Simulation summary

With PBEsol, we obtain for NaRhSe2 [R-3m] a hole mass (harmonic mean over directions) of 1.498 m_e, a shear modulus (Hill average) of 27.89 GPa, a Young's modulus (Hill average) of 72.05 GPa, an elastic constant C11 of 130.2 GPa, an elastic constant C12 of 44.89 GPa and an elastic constant C13 of 36.48 GPa.

Calculations on cubic RhSbS [No. 198] with PBEsol yield a hole mass (harmonic mean over directions) of 0.399 m_e.